DFT results

At the PET-MAD-S 1.6 (machine-learned potential) level, cubic cadmium(II) sulfide (F4̄3m, no. 216) shows a mean lattice thermal conductivity at 300 K of 15.25 W/(m K) and a mean lattice thermal conductivity at 300 K with a single isotope of each element of 16.07 W/(m K). In the lab, CdS (hexagonal, P63mc) shows a thermal conductivity of 15.9 W/(m K) (single crystal, 298 K).
At the GGA-PBEsol level, zincblende Si₀.₅Ge₀.₅ (F4̄3m, no. 216) (remark: doubtful) shows a mean lattice thermal conductivity at 300 K of 105.4 W/(m K) and a mean lattice thermal conductivity at 300 K with a single isotope of each element of 143.6 W/(m K).